Computed values

DFT-r2SCAN run on orthorhombic Mo2C in Pbcn, no. 60, H(i) migration (remark: not checked against measurements) finished: [001] migration barrier ΔE_mig without zero-point vibrational energy (ZPVE) = 0.55 eV, ZPE-corrected diffusion barrier along [001] = 0.62 eV
r²SCAN+rVV10 on rescaled r²SCAN geometries run on hexagonal Ru in P6_3/mmc, no. 194, B(i) migration (remark: the same calculation in r2SCAN missed its lab check on diffusivities) finished: [001] migration barrier ΔE_mig without zero-point vibrational energy (ZPVE) = 1.76 eV, energy barrier for [001] diffusion with zero-point vibrational energy from r2SCAN = 1.74 eV
DFT-r2SCAN run on Ti2N in P42/mnm, O migration by the interstitial mechanism (remark: not checked against measurements) finished: [001] migration barrier ΔE_mig without zero-point vibrational energy (ZPVE) = 0.50 eV, ZPE-corrected diffusion barrier along [001] = 0.49 eV
PBEsol on rescaled r²SCAN geometries run on tetragonal IrO2 in P4_2/mnm, no. 136, F(i) migration (remark: not checked against measurements) finished: [001] migration barrier ΔE_mig without zero-point vibrational energy (ZPVE) = 0.32 eV, energy barrier for [001] diffusion with zero-point vibrational energy from r2SCAN = 0.29 eV
DFT-r2SCAN run on RuO2 in P42/mnm, H migration by the interstitial mechanism (remark: not checked against measurements; run without spin, though r2SCAN would give the crystal moments) finished: [001] migration barrier ΔE_mig without zero-point vibrational energy (ZPVE) = 0.90 eV, ZPE-corrected diffusion barrier along [001] = 0.75 eV
r²SCAN+rVV10 on rescaled r²SCAN geometries run on WSi2 in I4/mmm, B migration by the interstitial mechanism (remark: not checked against measurements) finished: [001] migration barrier ΔE_mig without zero-point vibrational energy (ZPVE) = 2.08 eV, energy barrier for [001] diffusion with zero-point vibrational energy from r2SCAN = 2.05 eV
PBEsol on rescaled r²SCAN geometries run on hexagonal Ti5Si3 in P6_3/mcm, no. 193, O(i) migration (remark: not checked against measurements) finished: [001] migration barrier ΔE_mig without zero-point vibrational energy (ZPVE) = 2.61 eV, energy barrier for [001] diffusion with zero-point vibrational energy from r2SCAN = 2.61 eV
DFT-r2SCAN run on hexagonal MoP in P-6m2, no. 187, H(i) migration (remark: not checked against measurements) finished: [001] migration barrier ΔE_mig without zero-point vibrational energy (ZPVE) = 1.44 eV, ZPE-corrected diffusion barrier along [001] = 1.35 eV
RPBE on rescaled r²SCAN geometries run on hexagonal VN in P-6m2, no. 187, H(i) migration (remark: not checked against measurements) finished: [001] migration barrier ΔE_mig without zero-point vibrational energy (ZPVE) = 0.81 eV, energy barrier for [001] diffusion with zero-point vibrational energy from r2SCAN = 0.71 eV
DFT-r2SCAN run on tetragonal CuAl2 in I4/mcm, no. 140, F(i) migration (remark: not checked against measurements) finished: [001] migration barrier ΔE_mig without zero-point vibrational energy (ZPVE) = 0.28 eV, ZPE-corrected diffusion barrier along [001] = 0.25 eV
RPBE on rescaled r²SCAN geometries run on hexagonal TaN in P-6m2, no. 187, H(i) migration (remark: not checked against measurements) finished: [001] migration barrier ΔE_mig without zero-point vibrational energy (ZPVE) = 1.63 eV, energy barrier for [001] diffusion with zero-point vibrational energy from r2SCAN = 1.52 eV